DFT results

Within MACE-MPA-0 (machine-learned potential), simple cubic Ge (space group Pm-3m, #221) is found to have a compression modulus of 63 GPa. In experiments on Ge (Fd-3m), the bulk modulus is 77.2 GPa.